First-principles data

1. Cd5SSe4 (space group I-4), (1 0 0) surface, 9.5-Å-thick slab: PET-OMAD-S (machine-learned potential) surface energy 0.62 J/m2